Computed values

r2SCAN ΔSCF on r2SCAN+rVV10 geometries gives an O atom (bonded to H and O, and to Hf of the surface) of intact adsorbed H2O2 on aminated m-HfO2(001) (3.8 μ-NH2 nm⁻², 3.8 μ-OH nm⁻²) (adsorption density 0.95 nm⁻²) (remark: its lab check passed, but had no case like this; the surface is metastable, as it has a lower form; less sure, as electrons probably drifted into a level that the hole pulls down) a BE(O 1s) relative to E_vac of the surface prior to adsorption (single-line experimental calibration) of 538.70 eV, an O 1s BE shift from the substrate signal of 3.99 eV and a final-state contribution to the O 1s core-level shift relative to the substrate peak of 1.00 eV.